Relaxed structures from a DFT study of interstitial O near the interface of HfO2/SiO2 on Si(110)

They can include metastable forms and reference structures, such as a clean host or a free molecule. Learned potentials proposed many of the starting structures, and made any amorphous part.

A periodic cell (H4Hf34O131Si122, charge -1, net moment 1 μB), relaxed in HSE06:
291
Lattice="10.8885 0 0 0 11.549 0 -0.6497 0.8591 35.8661" pbc="T T T"
Si 2.391 5.921 0.171
Si 6.747 8.027 0.23
Si 7.977 10.098 0.163
Si 6.827 3.964 0.349
Si 8.039 6.036 0.308
Si 2.64 9.855 0.293
Si 8.232 2.047 0.415
Si 1.156 7.985 0.355
Si 6.56 0.425 0.463
Si 2.56 2.175 0.492
Si 1.102 4.004 0.544
Si 1.298 0.199 0.595
Si 3.961 5.996 2.061
Si 5.367 7.929 2.174
Si 9.357 9.915 2.187
Si 5.392 4.075 2.266
Si 9.35 6.022 2.302
Si 10.736 7.957 2.317
Si 3.953 9.823 2.26
Si 5.255 0.233 2.373
Si 9.474 2.115 2.393
Si 3.951 2.194 2.377
Si 10.831 0.191 2.481
Si 10.71 4.087 2.457
Si 2.633 6.008 4.098
Si 6.67 0.214 4.237
Si 8.024 2.136 4.237
Si 6.681 4.089 4.228
Si 8.031 6.009 4.228
Si 1.223 7.92 4.218
Si 6.655 7.923 4.155
Si 2.613 9.815 4.214
Si 8.034 9.837 4.153
Si 1.282 0.209 4.341
Si 2.582 2.171 4.277
Si 1.243 4.113 4.301
Si 5.311 0.214 6.145
Si 5.315 4.075 6.137
Si 3.941 5.998 6.086
Si 9.389 6.004 6.144
Si 5.314 7.905 6.088
Si 10.77 7.91 6.15
Si 3.965 9.834 6.142
Si 9.381 9.829 6.111
Si 10.747 0.205 6.174
Si 9.395 2.15 6.167
Si 3.96 2.155 6.167
Si 10.759 4.08 6.214
Si 1.244 0.207 8.041
Si 8.018 5.989 8.044
Si 6.634 7.901 8.023
Si 8.003 9.815 8.041
Si 6.657 0.216 8.064
Si 2.595 2.138 8.076
Si 8.029 2.139 8.096
Si 1.232 4.064 8.141
Si 6.66 4.064 8.063
Si 2.605 5.974 8.058
Si 1.249 7.917 8.062
Si 2.608 9.831 8.071
Si 9.436 6.004 9.907
Si 5.267 7.888 9.942
Si -0.174 11.727 9.872
Si 3.909 2.142 10.025
Si 9.42 2.13 10.014
Si 5.326 4.03 10.002
Si 3.93 5.939 10.027
Si -0.114 7.921 9.968
Si 3.927 9.833 10.034
Si 9.365 9.82 9.965
Si 5.289 11.754 9.974
Si -0.137 4.071 10.073
Si 2.377 2.162 11.841
Si 6.871 4.023 11.795
Si 8.103 5.996 11.789
Si 6.715 7.88 11.767
Si 1.129 11.729 11.757
Si 1.255 7.869 11.878
Si 8.051 9.818 11.933
Si 6.679 11.767 11.853
Si 8.123 2.049 11.977
Si 2.56 5.933 11.983
Si 2.538 9.839 11.969
Si 1.037 4.07 12.135
Si 5.385 4.091 13.516
Si 5.163 0.426 13.606
Si 3.846 2.34 13.584
Si 5.404 7.996 13.672
Si 4.108 9.912 13.75
Si -0.121 11.695 13.706
Si 4.082 6.002 13.796
Si 9.283 5.985 13.792
Si -0.07 7.765 13.784
Si 9.493 9.673 13.85
Si 9.224 1.879 14.114
Si 10.435 3.975 14.149
O 1.248 11.84 14.651
H 5.867 0.707 14.858
H 8.289 6.195 14.878
O 6.381 8.327 14.931
O 3.303 2.784 15.095
O 5.641 3.952 15.171
O 0.833 7.77 15.173
O 3.524 5.462 15.268
O 8.757 9.294 15.269
O 8.246 1.454 15.376
O 3.866 9.656 15.355
O 0.216 4.217 15.641
Si 4.122 4.021 15.849
Si 7.279 9.208 15.954
O 6.869 10.778 16.065
Si 1.266 11.507 16.23
O 0.443 10.121 16.329
Si 7.644 0.556 16.633
Si 0.913 8.59 16.564
Si 3.448 9.86 16.892
O 2.714 11.306 16.891
O 0.532 1.129 16.984
Si -0.181 4.468 17.191
O 2.412 8.636 17.157
O 9.341 5.331 17.325
O 7.166 8.468 17.349
O 4.062 3.892 17.416
O 6.566 1.397 17.509
O 8.831 11.608 17.597
O -0.066 8.009 17.665
O 10.395 3.11 17.99
O 0.998 5.241 17.962
O 4.524 9.861 18.08
Si 0.492 1.906 18.386
O 7.02 5.898 18.612
Si 8.603 5.74 18.691
O 1.94 2.306 18.972
Si 6.54 1.789 19.105
O 8.976 7.308 19.129
Hf 6.836 7.923 19.226
Si 10.473 7.97 19.231
O 7.301 3.172 19.311
Hf 3.672 3.683 19.367
Hf 9.152 11.093 19.486
O -0.081 0.968 19.601
Si 1.219 5.489 19.577
O 5.033 2.019 19.73
O 4.755 7.849 19.652
Si 4.236 9.427 19.652
O 2.799 5.496 19.776
O 7.761 9.611 19.824
O 7.31 0.602 19.934
O 0.578 6.942 19.959
O 10.398 9.407 19.952
O 8.965 4.981 20.067
O 2.763 9.786 20.132
O 0.525 4.33 20.441
O 5.014 4.787 20.494
Hf 6.98 4.537 20.729
O 5.314 10.056 20.663
O 6.721 6.721 21.014
Hf 1.622 1.39 21.067
O 3.025 2.885 21.107
Hf 4.509 6.63 21.493
O 9.057 11.256 21.505
Hf 6.956 10.733 21.58
O 3.192 11.98 21.796
Hf 10.089 4.706 21.921
Hf 4.603 2.055 22.016
O 6.389 3.045 22.045
O 3.095 7.939 22.014
O 0.732 11.136 21.965
O 9.564 7.4 22.15
Hf 2.508 9.959 22.166
Hf 10.012 9.418 22.285
O 8.042 5.022 22.517
O 7.788 9.162 22.531
O 5.682 11.933 22.593
O 9.482 2.956 22.722
O 1.004 2.098 22.769
O 3.431 5.549 22.817
O 0.576 5.52 22.946
Hf 7.747 7.093 22.874
O 0.968 8.77 22.973
O 5.627 7.363 23.127
Hf 10.101 0.885 23.242
Hf 1.777 6.957 23.496
O 3.761 2.867 23.686
O 3.854 9.95 23.73
O 8.226 1.071 23.802
Hf 7.58 2.974 23.763
O 9.721 10.487 23.898
O 5.949 4.662 24.484
Hf 3.986 4.763 24.571
Hf 5.056 11.61 24.569
O 6.074 1.835 24.739
Hf 1.919 2.213 24.714
Hf 4.883 8.431 24.679
O 6.341 10.029 24.713
O 8.315 6.64 24.807
O 3.344 7.062 24.85
O 0.17 1.13 24.972
O 3.187 0.671 25.109
O 2.012 4.217 25.192
O 0.695 6.822 25.316
Hf 8.309 10.417 25.611
O 7.901 3.54 25.698
O 9.656 9.05 25.99
Hf 7.057 5.453 26.134
O 5.759 7.042 26.063
Hf 9.796 7.152 26.233
O 8.991 11.984 26.495
O 4.39 9.177 26.604
O 5.266 11.779 26.633
O 1.654 1.925 26.737
Hf 6.377 2.388 26.699
O 3.777 5.326 26.687
O 4.35 2.632 26.823
Hf 1.631 5.551 26.756
Hf -0.002 12.168 27.083
Hf 3.284 0.795 27.27
O 7.325 9.888 27.27
O 1.69 10.86 27.313
O -0.22 5.334 27.354
O 6.101 4.273 27.466
O 8.324 6.31 27.459
Hf 4.266 7.232 27.486
O 2.251 7.453 27.605
Hf 5.568 10.127 27.938
O -0.414 7.736 28.184
Hf 1.027 9.099 28.283
Hf 4.147 4.004 28.378
O 2.135 4.374 28.432
O 6.724 1.752 28.503
O -0.191 1.899 28.571
O -0.472 10.584 28.582
O 3.094 2.089 28.915
O 5.227 8.395 28.916
O 4.161 11.33 28.986
Hf 9.615 5.941 29.073
O 4.595 5.965 29.081
Hf 1.187 2.801 29.51
O 8.202 11.629 29.695
O 8.055 4.917 29.833
Si 9.545 10.804 29.949
Si 7.24 1.331 29.969
O 0.06 4.636 30.137
O 1.738 9.058 30.072
O 4.546 3.364 30.39
O 8.985 9.402 30.461
Hf 3.967 1.053 30.574
Hf 5.23 7.195 30.626
O 8.151 2.456 30.677
O 5.949 0.958 30.845
O 1.795 1.243 30.806
O 9.617 6.966 30.798
O -0.353 11.464 31.022
Si 7.973 3.988 31.129
O 7.062 7.665 31.13
Si 8.606 8.099 31.296
O 3.97 8.471 31.39
O 0.239 2.702 31.518
Si 2.383 8.626 31.488
Si 5.02 4.141 31.743
Si -0.181 4.254 31.711
O 4.607 5.674 31.799
Si 0.333 1.062 31.943
O 1.771 7.184 31.921
O 6.616 4.096 31.986
O 9.184 4.38 32.177
O 3.725 11.608 32.313
O 0.926 4.871 32.719
O 1.975 9.643 32.677
O 9.756 1.266 32.92
O 4.312 3.192 32.879
O 8.819 8.498 32.874
Si 1.26 6.384 33.189
Si 2.511 11.085 33.196
O 1.252 12.104 33.211
O -0.144 6.912 33.753
Si 9.528 7.861 34.135
Si 9.142 1.152 34.356
Si 4.33 3.135 34.471
O 2.274 6.508 34.485
O 8.14 11.416 34.676
O 2.887 10.85 34.797
O 8.352 2.514 34.879
H 5.168 8.793 34.935
O 5.009 1.767 35.034
O 2.805 3.171 34.998
O 5.128 4.456 35.005
O 8.473 6.942 34.96
O 10.169 8.994 35.119
H -0.494 4.689 35.276
O -0.56 0.958 35.417

A periodic cell (H8Hf68O261Si244), relaxed in HSE06:
581
Lattice="10.8885 11.549 0 -10.8885 11.549 0 -0.6497 0.8591 35.8661" pbc="T T T"
Si 2.401 5.85 0.2
Si 2.397 17.411 0.186
Si -2.865 6 0.3
Si 1.179 7.905 0.331
Si -4.173 7.976 0.274
Si 6.711 7.976 0.275
Si -8.343 9.862 0.259
Si 2.554 9.854 0.254
Si -2.982 10.04 0.34
Si 7.899 10.041 0.348
Si -2.867 17.551 0.294
Si 1.171 19.463 0.331
Si -4.121 15.512 0.364
Si 6.767 15.516 0.371
Si -4.384 11.93 0.533
Si 6.497 11.935 0.528
Si -2.777 13.599 0.527
Si 8.107 13.6 0.535
Si -8.295 13.685 0.482
Si 2.589 13.688 0.476
Si 1.112 15.494 0.549
Si 1.112 3.938 0.562
Si -9.651 11.775 0.575
Si 1.244 11.77 0.568
Si 3.93 5.962 2.099
Si 3.927 17.515 2.091
Si -5.581 7.908 2.193
Si 5.306 7.908 2.195
Si -6.998 9.798 2.231
Si 3.888 9.797 2.233
Si -1.548 5.981 2.288
Si -0.165 7.918 2.292
Si -1.555 9.856 2.27
Si -5.533 15.617 2.284
Si 5.35 15.619 2.285
Si -1.55 17.529 2.284
Si -0.17 19.468 2.293
Si -1.562 21.405 2.277
Si -1.451 2.098 2.435
Si -5.705 11.754 2.409
Si 5.178 11.756 2.405
Si -1.443 13.645 2.426
Si -6.952 13.727 2.388
Si 3.93 13.728 2.386
Si -0.122 0.171 2.462
Si -0.195 4.055 2.462
Si -0.112 11.718 2.459
Si -0.192 15.607 2.454
Si 2.591 5.987 4.123
Si 2.59 17.538 4.119
Si -2.881 5.997 4.217
Si -4.269 7.895 4.168
Si 1.19 7.892 4.215
Si 6.619 7.894 4.169
Si -8.32 9.795 4.203
Si -2.892 9.809 4.21
Si 2.568 9.794 4.206
Si 7.992 9.81 4.216
Si -4.245 11.734 4.246
Si 6.638 11.735 4.245
Si -4.225 15.62 4.232
Si 6.659 15.623 4.234
Si -2.881 17.546 4.216
Si 1.188 19.442 4.214
Si 1.208 4.089 4.316
Si -9.64 11.734 4.312
Si 1.249 11.734 4.315
Si -8.346 13.707 4.273
Si -2.901 13.668 4.261
Si 2.541 13.708 4.274
Si 7.981 13.669 4.267
Si 1.208 15.64 4.312
Si -1.529 5.988 6.143
Si 3.915 5.978 6.098
Si -5.609 7.892 6.101
Si 5.279 7.891 6.101
Si -6.952 9.814 6.129
Si -1.529 9.81 6.144
Si 3.936 9.813 6.131
Si -5.609 11.748 6.149
Si 5.277 11.749 6.149
Si -5.602 15.611 6.136
Si 5.284 15.613 6.138
Si -1.528 17.537 6.142
Si 3.914 17.529 6.096
Si -1.53 21.36 6.146
Si -1.523 2.13 6.182
Si -0.167 4.067 6.224
Si -0.149 7.893 6.153
Si -0.169 11.742 6.165
Si 10.72 11.742 6.164
Si -6.953 13.685 6.158
Si -1.521 13.679 6.18
Si 3.934 13.686 6.159
Si -0.166 15.617 6.222
Si -0.15 19.444 6.152
Si -2.902 5.984 8.043
Si -4.28 7.89 8.032
Si 6.609 7.89 8.03
Si -9.662 11.745 8.03
Si 1.226 11.745 8.03
Si -2.901 17.533 8.043
Si 1.209 4.052 8.141
Si 2.577 5.965 8.065
Si 1.229 7.904 8.061
Si -8.305 9.825 8.065
Si -2.915 9.809 8.06
Si 2.582 9.824 8.066
Si 7.973 9.81 8.062
Si -4.256 11.753 8.065
Si 6.631 11.753 8.064
Si -8.316 13.682 8.073
Si -2.889 13.68 8.106
Si 2.572 13.682 8.074
Si 7.998 13.68 8.107
Si -4.252 15.602 8.061
Si 1.209 15.601 8.14
Si 6.636 15.602 8.062
Si 2.577 17.515 8.065
Si 1.229 19.454 8.06
Si -1.475 5.999 9.902
Si 5.244 7.887 9.949
Si -0.193 11.73 9.866
Si -1.474 17.548 9.902
Si -0.192 23.278 9.865
Si -1.485 2.124 10.012
Si 3.913 5.933 10.028
Si -5.644 7.887 9.952
Si -0.139 7.919 9.965
Si -6.98 9.827 10.029
Si -1.538 9.817 9.969
Si 3.908 9.827 10.029
Si -5.624 11.754 9.974
Si 5.265 11.754 9.975
Si -6.997 13.687 10.02
Si -1.485 13.673 10.013
Si 3.891 13.687 10.021
Si -5.584 15.578 10.001
Si 5.303 15.578 10.002
Si 3.912 17.482 10.029
Si -0.138 19.469 9.965
Si -1.537 21.367 9.97
Si -0.164 4.073 10.068
Si -0.163 15.622 10.069
Si -9.768 11.731 11.748
Si 1.119 11.732 11.749
Si -2.806 6.001 11.789
Si -4.19 7.881 11.778
Si 6.701 7.88 11.772
Si -4.222 11.77 11.846
Si 6.668 11.77 11.846
Si -8.524 13.718 11.845
Si 2.364 13.718 11.846
Si -4.034 15.574 11.795
Si 6.853 15.574 11.796
Si -2.803 17.55 11.789
Si 1.239 7.867 11.874
Si -2.86 9.825 11.928
Si 8.031 9.825 11.929
Si 1.242 19.417 11.873
Si 2.54 5.939 11.98
Si -8.37 9.844 11.965
Si 2.515 9.843 11.963
Si -2.786 13.608 11.975
Si 8.103 13.608 11.972
Si 2.541 17.489 11.982
Si 1.026 4.069 12.121
Si 1.026 15.618 12.122
Si -5.518 15.653 13.517
Si 5.371 15.653 13.52
Si -5.737 11.987 13.597
Si 5.15 11.986 13.594
Si -7.053 13.895 13.587
Si 3.835 13.895 13.588
Si -5.509 8.008 13.678
Si 5.378 8.008 13.666
Si -6.793 9.925 13.739
Si 4.094 9.925 13.732
Si -0.141 11.709 13.693
Si -0.138 23.259 13.692
Si -1.615 5.991 13.79
Si 4.069 6.007 13.787
Si -0.087 7.778 13.778
Si -1.407 9.685 13.827
Si -1.612 17.541 13.791
Si 4.068 17.556 13.791
Si -0.082 19.328 13.777
Si -1.404 21.234 13.83
Si -1.673 1.896 14.1
Si -0.453 3.988 14.135
Si -1.674 13.444 14.105
Si -0.454 15.536 14.138
O -9.665 11.861 14.664
O 1.218 11.856 14.667
H -5.016 12.245 14.844
H 5.866 12.238 14.846
H -2.605 6.199 14.883
O 6.348 8.334 14.949
H -2.601 17.752 14.885
O -4.546 8.329 14.969
O -7.597 14.335 15.113
O 3.292 14.334 15.115
O 0.812 7.791 15.186
O -5.258 15.51 15.185
O 5.63 15.509 15.187
O 0.825 19.34 15.181
O 3.508 5.479 15.277
O -2.149 9.329 15.263
O 3.507 17.025 15.279
O -2.147 20.88 15.265
O -7.041 9.713 15.365
O 3.854 9.711 15.359
O -2.638 13.023 15.403
O 8.241 13.021 15.389
O 0.235 4.23 15.643
O 0.229 15.773 15.649
Si -6.781 15.585 15.829
Si 4.107 15.584 15.833
Si -3.621 9.233 15.929
Si 7.265 9.229 15.922
O -4.042 10.795 16.096
O 6.844 10.789 16.1
Si -9.647 11.527 16.231
Si 1.239 11.525 16.235
O 0.418 10.141 16.373
O 0.423 21.69 16.361
Si 0.912 8.613 16.562
Si -3.268 12.129 16.625
Si 7.614 12.132 16.615
Si 0.916 20.163 16.557
Si -7.456 9.907 16.891
Si 3.433 9.903 16.883
O -8.208 11.343 16.926
O 2.682 11.34 16.921
O -10.4 12.681 17.008
O 0.495 12.685 17.012
Si -0.148 4.497 17.178
O 2.411 8.669 17.166
Si -0.153 16.04 17.184
O 2.409 20.222 17.177
O -1.502 5.382 17.337
O 7.176 8.492 17.34
O -1.51 16.92 17.345
O -3.698 8.516 17.358
O -6.845 15.472 17.417
O 4.044 15.472 17.421
O -4.348 12.959 17.527
O 6.535 12.965 17.515
O -2.105 11.634 17.641
O 8.783 11.648 17.629
O -0.046 8.024 17.692
O -0.058 19.575 17.675
O -0.483 3.16 18.012
O 1.036 5.251 17.986
O -0.485 14.704 18.023
O 1.03 16.798 17.989
O -6.375 9.922 18.095
O 4.508 9.914 18.092
Si 0.466 1.925 18.387
Si 0.469 13.473 18.395
O -3.841 5.897 18.637
O -3.851 17.436 18.634
Si -2.252 5.762 18.693
Si -2.262 17.302 18.699
O -8.966 13.858 18.991
O 1.923 13.866 19
Si -4.371 13.348 19.107
Si 6.515 13.356 19.095
O -1.917 18.878 19.145
O -1.909 7.334 19.151
Hf -4.033 7.948 19.183
Si -0.409 8.002 19.243
Hf -4.045 19.487 19.169
Si -0.419 19.549 19.226
O -3.586 14.715 19.34
O 7.304 14.721 19.326
Hf -7.246 15.263 19.329
Hf 3.648 15.272 19.336
Hf -1.765 11.124 19.497
Hf 9.112 11.133 19.484
O -0.119 1.017 19.631
Si 1.232 5.532 19.59
Si 4.216 9.482 19.648
O -0.111 12.56 19.636
Si 1.227 17.086 19.591
O -6.113 7.92 19.669
O 4.766 7.908 19.663
Si -6.655 9.497 19.656
O -5.883 13.605 19.738
O 5.009 13.612 19.737
O 2.817 5.563 19.816
O 2.812 17.115 19.817
O -3.164 9.617 19.92
O 7.708 9.627 19.864
O 0.572 6.968 19.992
O -0.507 9.441 19.972
O -3.621 12.164 19.975
O 7.261 12.168 19.959
O 0.571 18.53 19.98
O -0.524 20.985 19.963
O -1.897 4.99 20.069
O -8.147 9.807 20.13
O 2.729 9.795 20.133
O -1.911 16.542 20.083
O 0.564 4.352 20.462
O 0.552 15.923 20.476
O -5.885 16.329 20.493
O 5.011 16.354 20.485
Hf -3.902 4.563 20.702
O -5.637 10.138 20.73
O 5.229 10.131 20.721
Hf -3.908 16.103 20.716
O -4.187 6.737 21.009
O -4.203 18.271 21.005
Hf -9.296 13.017 21.058
Hf 1.616 13.006 21.058
O -7.906 14.499 21.114
O 3.003 14.497 21.117
Hf 4.483 6.642 21.416
Hf 4.487 18.204 21.418
O -1.841 11.291 21.531
O 9.022 11.283 21.523
Hf -3.968 10.783 21.622
Hf 6.907 10.763 21.589
O -7.738 12.034 21.782
O 3.179 12.026 21.779
Hf -0.803 4.652 21.906
Hf -0.809 16.237 21.925
O 3.095 7.968 22.033
O -10.189 11.199 21.982
O 0.728 11.202 21.983
Hf 4.589 13.644 21.965
Hf -6.312 13.654 21.956
O 6.38 14.618 22.041
O 3.081 19.521 22.027
O -1.36 7.491 22.093
Hf -8.429 10.002 22.133
Hf 2.492 9.997 22.145
O -4.515 14.614 22.056
O -1.355 18.982 22.104
Hf -0.918 20.975 22.23
Hf -0.884 9.464 22.262
O -2.82 5.034 22.487
O -2.838 16.58 22.515
O -5.262 12.015 22.619
O 5.659 12.006 22.629
O -3.113 20.747 22.57
O -1.454 2.879 22.681
O -3.081 9.258 22.68
O -1.448 14.459 22.708
O 0.992 2.157 22.814
O 3.394 5.572 22.791
Hf -3.156 7.136 22.803
O 1.026 13.701 22.81
O 3.4 17.131 22.789
Hf -3.172 18.665 22.813
O 0.954 8.784 22.949
O 0.927 20.328 22.935
O 0.5 5.565 22.963
O 0.522 17.097 22.989
O -5.286 7.418 23.09
O 5.599 7.381 23.104
Hf 10.113 12.424 23.228
Hf -0.753 12.46 23.22
Hf 1.772 18.53 23.447
Hf 1.776 6.974 23.454
O -7.137 14.42 23.713
O 3.755 14.432 23.707
Hf -3.332 14.455 23.747
Hf 7.564 14.463 23.732
O -7.153 10.029 23.756
O 3.802 10.026 23.754
O -2.694 12.514 23.805
O -1.044 10.551 23.921
O 8.215 12.537 23.867
O -1.13 22.036 23.89
O 5.967 16.222 24.431
O -4.913 16.207 24.457
Hf -6.877 16.373 24.525
Hf 4.005 16.372 24.518
Hf -6.048 8.5 24.605
Hf 4.867 8.484 24.617
O -4.673 10.142 24.611
O 6.293 10.116 24.639
Hf -5.986 11.699 24.56
Hf 4.99 11.682 24.585
O -2.555 6.608 24.708
Hf -9.015 13.846 24.725
Hf 1.917 13.834 24.741
O 3.336 7.103 24.834
O -4.836 13.397 24.817
O 6.058 13.433 24.806
O -2.566 18.259 24.755
O 3.314 18.657 24.832
O -10.731 12.707 25.008
O 0.147 12.81 25.001
O 2.081 4.269 25.248
O -7.817 12.328 25.249
Hf -2.691 10.534 25.323
O 3.162 12.328 25.287
O 2.098 15.806 25.277
O 0.695 6.778 25.35
Hf 8.26 10.523 25.434
O 0.683 18.345 25.362
O -2.927 3.521 25.63
O -2.947 15.047 25.65
O -1.442 9.067 25.855
Hf -3.778 5.446 25.994
O -5.025 7.111 25.974
Hf -3.745 16.974 26.025
O -5.032 18.605 26.003
O -1.205 20.746 26.001
Hf -1.122 7.242 26.072
Hf -1.096 18.867 26.115
O -2.036 12.036 26.402
O 8.846 12.043 26.481
O 3.89 5.386 26.646
O -6.412 9.229 26.576
O 4.518 9.21 26.579
O 1.206 10.368 26.595
O -5.722 11.802 26.615
O 5.318 11.826 26.646
O 3.918 16.97 26.642
Hf 6.531 13.901 26.744
Hf 1.748 5.646 26.797
Hf -4.45 13.867 26.753
Hf 1.771 17.225 26.8
O -9.321 13.607 26.885
O 1.633 13.552 26.893
Hf -0.189 12.08 26.984
O 7.359 9.836 27.109
O -3.563 9.978 27.063
Hf -11.018 12.08 27.05
O -6.485 14.101 27.219
O 4.474 14.174 27.159
O -2.334 6.1 27.311
O -2.296 17.663 27.321
Hf -6.434 7.351 27.446
O -9.186 10.842 27.37
Hf -7.677 12.357 27.411
Hf 3.388 12.482 27.434
O -4.649 15.791 27.428
O 6.27 15.828 27.418
Hf 4.44 7.323 27.452
O 0.129 4.664 27.573
O 2.423 7.486 27.612
O 0.166 16.227 27.573
O 2.439 19.092 27.609
O 2.143 10.728 27.66
Hf -5.217 10.24 27.899
Hf 5.696 10.19 27.919
O -0.189 7.385 27.958
O -0.139 18.974 27.983
Hf 1.06 8.956 28.26
Hf 1.103 20.593 28.268
Hf -6.496 15.728 28.428
Hf 4.437 15.761 28.438
O -0.45 1.763 28.483
O 2.45 4.536 28.47
O -0.445 10.513 28.498
O -4.057 13.05 28.486
O -0.42 13.325 28.455
O 2.486 16.101 28.451
O -0.514 22.011 28.488
O 6.836 13.262 28.561
Hf 1.02 3.044 28.713
Hf 1.049 14.593 28.684
O -5.552 8.522 28.912
O 5.308 8.496 28.938
Hf -1.151 5.657 28.975
O -6.641 11.437 29.01
O 4.38 11.513 29.038
Hf -1.107 17.229 28.983
O -5.99 17.606 29.021
O 4.918 17.636 29.025
O -8.278 13.381 29.272
O 2.705 13.449 29.267
O 8.044 11.331 29.67
O -2.627 16.184 29.726
O -2.66 4.629 29.765
O -2.771 11.28 29.761
Si -1.389 22.208 29.849
Si -1.285 10.678 29.884
Si -3.567 12.669 29.97
Si 7.328 12.744 29.994
O 0.179 4.343 30.139
O 1.719 8.9 30.077
O 0.205 15.893 30.129
O 1.735 20.517 30.072
O -6.206 14.831 30.324
O 4.723 14.888 30.338
O -1.5 9.194 30.389
O -1.704 20.747 30.358
O -1.171 6.739 30.627
Hf 5.34 7.222 30.637
Hf -5.503 7.268 30.619
Hf -6.791 12.686 30.587
Hf 4.146 12.734 30.63
O -2.581 13.755 30.611
O -1.167 18.314 30.638
O 8.368 13.76 30.67
O -0.371 11.527 30.898
O -4.867 12.428 30.889
O -0.472 23.039 30.881
O -3.641 7.674 30.973
O 6.061 12.505 30.961
O -3.685 19.107 31.04
Si -2.706 3.756 31.113
Si -2.72 15.3 31.063
Si -2.069 7.935 31.198
Si -2.125 19.463 31.212
O -6.894 8.414 31.36
O 3.984 8.394 31.393
Si 2.387 8.489 31.495
Si 2.402 20.049 31.487
O 0.423 2.321 31.645
Si 0.059 3.906 31.714
O 0.461 13.893 31.671
Si 0.059 15.466 31.703
Si -5.698 15.594 31.718
Si 5.224 15.634 31.74
O -6.072 17.136 31.697
O 4.901 17.188 31.711
O 1.8 7.05 31.949
O -4.1 15.468 31.876
O 6.811 15.454 31.942
O 1.806 18.606 31.913
O -1.482 4.107 32.137
O -7.592 11.789 32.134
O 3.323 11.797 32.146
Si -11.111 12.453 32.136
O -1.496 15.633 32.096
Si -0.171 12.476 32.167
O 1.993 9.543 32.644
O 1.121 4.659 32.666
O 1.1 16.237 32.663
O 2.004 21.073 32.656
O -1.897 8.3 32.764
O -6.453 14.66 32.831
O 4.427 14.698 32.828
O -1.913 19.879 32.762
O -1.574 12.671 32.942
O 9.289 12.662 32.949
Si -8.605 11.035 33.142
O -10.024 11.793 33.112
Si 1.298 6.19 33.202
Si 2.31 11.038 33.151
O 0.906 11.83 33.163
Si 1.291 17.769 33.182
O -0.173 6.603 33.695
O -0.176 18.193 33.673
Si -1.303 7.662 34.097
Si -1.313 19.238 34.093
O 2.278 6.399 34.497
Si -1.922 12.704 34.512
Si 8.968 12.702 34.522
Si -6.525 14.615 34.459
Si 4.362 14.632 34.457
O 2.272 17.978 34.477
O -8.146 10.937 34.705
O 2.775 10.913 34.713
O -2.465 6.882 34.903
H -5.722 8.8 34.948
H 5.161 8.802 34.95
O -2.716 11.338 34.895
O 8.178 11.337 34.914
O -2.741 14.044 34.929
O 8.156 14.043 34.945
O -8.066 14.624 34.944
O 2.821 14.634 34.941
O -2.464 18.442 34.898
O -0.625 8.819 35.005
O -5.846 13.248 35.014
O 5.044 13.262 35.006
O -5.763 15.962 34.964
O 5.124 15.976 34.968
O -0.635 20.389 35.007
O -0.503 1.248 35.248
H -0.481 4.622 35.29
O -0.519 12.798 35.263
H -0.484 16.182 35.279
